Simulation summary

When the gas-phase reaction MoOF4 + B(OH)(OSiH3)2 → MoO(OB(OSiH3)2)F3 + HF (second reactant: a molecular model of boron's hydroxyl; surface modeled: silica) is calculated with r2SCAN-D4//ωB97X-D3(BJ) (remark: not checked against measurements), the H(TS) − H(separated reactants) at 298 K on the singlet (S = 0) surface is 21.9 kJ/mol.
When an In atom (neighbours O at 2.04, 2.08, 2.13, 2.16 and 2.18 Å; nearest metal Zn at 3.01 Å; 4.5 Å from the defect) at interstitial H (charge 0; as H on metal; nearest metals Zn at 1.7 Å, Ga at 3.0 Å, Zn at 3.4 Å, In at 3.4 Å and In at 3.5 Å) in amorphous indium gallium zinc oxide with an atomic ratio of In:Ga:Zn = 2:1:2 is calculated with HSE06 on r2SCAN geometries (remark: a learned potential made the glass; the structure isn't a minimum in HSE06; this method's Ga and In couplings were 30 to 70% too small in two measured radicals; the isotropic part lacks core polarization; this form is never the stable one in HSE06), the ¹¹⁵In isotropic hyperfine coupling constant is -30.7 MHz, the ¹¹⁵In A-tensor principal value (smallest by absolute value) is -27.8 MHz, the ¹¹⁵In hyperfine coupling tensor principal component (intermediate in magnitude) is -31.9 MHz and the ¹¹⁵In A-tensor principal value (largest by absolute value) is -32.5 MHz.
We ran RPBE on rescaled rev-vdW-DF2 geometries on O in place of one W atom 5.1 Å below the Si-terminated tetragonal WSi2(112) surface (O relaxes off the site) (remark: the same calculation in rev-vdW-DF2 missed its lab check on pure metals) and found that its formation energy of substitutional O on the W site relative to H₂O(g) − H₂(g) and W(s) is 3.61 eV.
We ran DFT-r2SCAN on the point defect As(Al) in ordered Sc₀.₁₂₅Al₀.₈₇₅N (No. 8) (an ordered alloy, on the 2a site with 4 N neighbours at a mean 1.91 Å) and found that its minimum As–N interatomic distance in charge state -4 is 2.07 Å and its magnitude of the As displacement from its lattice site for defect charge -4 is 0.96 Å.
We ran r2SCAN+rVV10 on the O₂/cubic TaN(100) adsorption system (bare surface, distorted) (coverage 0.65 per nm², intact) (remark: this method missed its lab check; the thin slab distorts; the surface is metastable, as it has a lower form; at best metastable, as a reacted form is lower in r2SCAN+rVV10) and found that its binding energy to the surface (negative if bound) is -4.04 eV.
We ran r2SCAN + T-matrix and Boltzmann transport on the point defect Sb(Ge) in Ge (charge +1, no free-carrier scattering, 1e20 defects/cm³) (remark: this method missed its lab check on dopants that give free carriers) and found that its phonon thermal conductivity at 300 K with mean free paths limited to 20 nm by boundary scattering is 7.64 W m⁻¹ K⁻¹, its phonon thermal conductivity at 300 K with mean free paths limited to 100 nm by boundary scattering is 16.1 W m⁻¹ K⁻¹ and its phonon thermal conductivity at 300 K with mean free paths limited to 1000 nm by boundary scattering is 29.0 W m⁻¹ K⁻¹.
We ran DFT-r2SCAN on an O atom (bonded to 3 In; 3.41 Å from the defect) at interstitial H (charge -1; as H on metal; nearest metals In at 1.8 Å, In at 1.9 Å, Ga at 3.1 Å, Ga at 3.2 Å and Zn at 3.4 Å) in am-InGaZnO₄ (remark: such values missed their lab check; a learned potential made the glass; usually not the lowest form at this charge; includes a lasting rearrangement of the glass) and found that its C_Q (e²qQ/h) of ¹⁷O is 6.23 MHz and its quadrupole asymmetry parameter η is 0.41.
We ran binary-encounter-Bethe (BEB) theory on Hartree-Fock orbitals with an ωB97M-V threshold on gaseous SeMe(SMe) (name: (methanethiolato)(methyl)selenium) (remark: not checked against measurements) and found that its electron-impact TICS at 70 eV is 13.8 Å², its electron-impact TICS at 100 eV is 13.0 Å², its electron-impact TICS at 200 eV is 9.87 Å², its electron-impact TICS at 500 eV is 5.58 Å² and its electron-impact TICS at 1000 eV is 3.33 Å².
When intermetallic YPtSn (No. 62) (r2SCAN structure, axes b < a < c) is calculated with r2SCAN+SOC + Boltzmann transport with a constant relaxation time (remark: the same calculation in r2SCAN missed its lab check on Hall coefficients for a constant mean free path; a component's sign depends on the scattering that is assumed; so anisotropic that a polycrystal's value can lie far from the mean), the low-field Hall coefficient R_0 for H ∥ a at T = 295 K is 8.48 ×10⁻¹⁰ m³/C, the initial slope dρ_H/dB of the ordinary Hall resistivity for B ∥ b at 295 K (negative if electron-like) is 0.157 ×10⁻¹⁰ m³/C, the low-field ordinary R_H (295 K, H ∥ c) is 4.77 ×10⁻¹⁰ m³/C and the direction-averaged initial slope dρ_H/dB of the ordinary Hall resistivity at 295 K (negative if electron-like) is 4.47 ×10⁻¹⁰ m³/C.
We ran r2SCAN+SOC on RhTe (P63/mmc) (remark: not checked against measurements) and found that its electron-phonon coupling strength λ is 0.718, its transport e-ph coupling strength in the a direction, λ_tr,a is 0.673, its transport electron-phonon coupling constant λ_tr along c is 0.848 and its Allen-Dynes logarithmic average phonon frequency is 11.4 meV.
We ran r2SCAN ΔSCF on r2SCAN+rVV10 geometries on a C atom (bonded to 3 H and C; one of 2 alike) of gaseous isopropoxodimethylaluminium (AlMe2(OiPr)) (isolated molecule) (remark: its lab check passed, but lacked some of these elements) and found that its C 1s core ionization energy (vacuum-level reference, calibrated using one measured peak) is 290.29 eV, its C 1s binding energy shift relative to C bonded to 4 H in gas-phase CH₄ is -0.55 eV, its initial-state component of the C 1s binding energy shift with respect to C coordinated by 4 H atoms in gaseous CH₄ is 0.10 eV and its screening contribution to the C 1s binding energy shift with respect to C bound to 4 H atoms in gaseous CH₄ is -0.65 eV.
We ran DFT-HSE06 on the B(Si)–Niᵢ pair in Si (net spin 1 μB at charge 0 and 0 μB at charge -1) and found that its ΔQ in the one-dimensional configuration coordinate diagram (0/-1) is 1.94 amu^½ Å and its largest atomic displacement between the 0 and -1 charge states is 0.19 Å.
We ran r2SCAN+rVV10 on OH adsorbed on α-cristobalite SiO₂(101) with 4.9 Si-CH₃ per nm² (coverage 0.61 per nm², intact) (remark: not checked against measurements; at best metastable, as a reacted form is lower in r2SCAN+rVV10) and found that its binding energy to the surface (negative if bound) is -0.38 eV.
We ran PBEsol on r2SCAN+rVV10 geometries on 180° domain wall on (010) in ferroelectric orthorhombic Pca2_1 ZrO₂ with Gd substituted for Zr at the wall (with the tetragonal pattern reversed and the polar layers in register, which is locally Pbca, charge -1, defect at (0, 0, 0) of the non-polar parent's cell, one defect per 54 Å² of wall) (remark: not checked against measurements; uncorrected for its images' field, which can attract the wall) and found that its binding energy of the defect to the domain wall, positive for attraction is 0.049 eV and its absolute energy difference between the two domains is 0.000 eV.
We ran DFT-r2SCAN on a Zn atom (bonded to 4 O and 2 H; to 4 O without the defect; 1.89 Å from the defect) at an O vacancy holding two H (charge 0; as two H on metals; the missing O was bonded to 2 In, 1 Ga and 1 Zn; nearest metals Zn at 1.9 Å, Ga at 2.1 Å, In at 2.5 Å, In at 3.1 Å and In at 3.6 Å) in amorphous indium gallium zinc oxide with an atomic ratio of In:Ga:Zn = 3:2:1 (remark: not checked against measurements; a learned potential made the glass; with the core hole its sign may differ) and found that its Zn 1s binding energy shift without final-state effects, relative to the Zn average in the defect-free film is 0.82 eV and its defect-induced initial-state shift in the Zn 1s binding energy of the same atom is 0.57 eV.
When an isolated neutral Si–Mn atom pair (lowest electronic state found, head-on collision, by centre-of-mass energy) is calculated with scalar-relativistic CCSD(T) (remark: not checked against measurements), the r_min at 3000 eV is 0.2945 Å.